DFT results

| formula | case | functional | remark | electric quadrupole coupling constant C_Q of the O-17 nucleus [MHz] |
|---|---|---|---|---|
| a-InGaZnO$_{4}$ at a low density of 5.24 g/cm³ | O atom (bonded to 2 Ga and 1 Zn at 1.82 to 2.07 Å), melt-quench model no. 4, without defects | HSE06 on r2SCAN geometries | such values missed their lab check; a learned potential made the glass | 3.67 |